DFT results

Task: estimate the ωB97X-D3(BJ) result for the activated complex in the gas-phase protolytic reaction between Rh(CH2CHCH2)3 and CH3OH that yields Rh(CH2CHCH2)2(CH3O) and CH3CHCH2 (on the singlet surface).
Answer: magnitude of the imaginary vibrational frequency 1296 1/cm and net Hirshfeld charge on the first reactant moiety 0.11 e

Task: estimate the ωB97X-D3(BJ) result for the transition state for the gas-phase abstraction reaction SiH2Cl2 + H → SiHCl2 + H2 (reaction path with 2S+1 = 2).
Answer: magnitude of the imaginary vibrational frequency 1082 1/cm, net Hirshfeld charge on the first reactant moiety 0.01 e and sum of atomic spin populations over the first reactant 0.36

Task: estimate the ωB97X-D3(BJ) result for TS(AlF3 + SiH4 → Al(SiH3)F2 + HF, gas-phase silylation) (on the singlet surface).
Answer: magnitude of the imaginary vibrational frequency 726 1/cm, additional inter-reactant Al–H bond distance 1.85 Å, Mayer bond index of the additional Al–H bond joining the two reactants 0.15 and net Hirshfeld charge on the first reactant moiety -0.12 e

Q: What does ωB97X-D3(BJ) give for the transition state of the gas-phase reaction Si(CH3)3(N(CH3)2) + B(OH)(OSiH3)2 → Si(CH3)3(OB(OSiH3)2) + HN(CH3)2 (singlet path; second reactant: a molecular model of boron's hydroxyl; surface modeled: silica)?
A: The magnitude of the imaginary vibrational frequency is 85 1/cm and the net Hirshfeld charge on the first reactant moiety is 0.40 e.

Q: What does ωB97X-D3(BJ) give for the transition state of the gas-phase oxidative addition Ir(acac)(CO) + H2O → IrH(acac)(OH)(CO) (singlet path; acac: acetylacetonate)?
A: The magnitude of the imaginary vibrational frequency is 1151 1/cm and the net Hirshfeld charge on the first reactant moiety is 0.07 e.

Task: estimate the ωB97X-D3(BJ) result for the transition state for gas-phase ligand exchange between SiBr4 and AlH(CH3)2 to give SiHBr3 and Al(CH3)2Br (step 1 of the 2-step path with 2S+1 = 1).
Answer: magnitude of the imaginary vibrational frequency 158 1/cm and net Hirshfeld charge on the first reactant moiety 0.14 e

Task: estimate the ωB97X-D3(BJ) result for the transition state of the gas-phase abstraction TiCpCl3 + H → TiCpCl2 + HCl (reaction path with 2S+1 = 2).
Answer: magnitude of the imaginary vibrational frequency 1512 1/cm, additional inter-reactant Ti–H bond distance 3.36 Å, Mayer bond index of the additional Ti–H bond joining the two reactants 0.14, net Hirshfeld charge on the first reactant moiety 0.00 e and sum of atomic spin populations over the first reactant 0.38

Q: What does ωB97X-D3(BJ) give for the transition state of the gas-phase reaction Al(CH3CH(CH3)O)(CH3)2 + SiH(NH2)3 → AlH(CH3)2 + Si(NH2)3(OCH(CH3)2) (singlet path; second reactant: a molecular model of a hydride on nitride; surface modeled: silicon nitride)?
A: The magnitude of the imaginary vibrational frequency is 146 1/cm, the additional inter-reactant Al–Si bond distance is 2.82 Å, the Mayer bond index of the additional Al–Si bond joining the two reactants is 0.15 and the net Hirshfeld charge on the first reactant moiety is 0.02 e.